We ran r2SCAN+rVV10 on strontium erbium selenide (SrEr₂Se₄) [P2/m, #10] and found that its G-modulus is 31 GPa and its modulus of elasticity is 75 GPa.

When Sc₂TeO₆ [P321, #150] is calculated with HSE06+D3, the atomic volume is 11.5 Å³ per atom.